Simulation summary

Crystal  Space group  Method  Result
Pd4Cu4Au  I4/mmm  r2SCAN  mean Bader charge (Pd) -0.15 e; mean Bader charge (Cu) 0.22 e; mean Bader charge (Au) -0.26 e
Tl3CeBi3Se8  R-3m  r2SCAN+rVV10  mean Bader charge (Tl) 0.57 e; mean Bader charge (Ce) 1.83 e; mean Bader charge (Bi) 1.16 e; mean Bader charge (Se) -0.88 e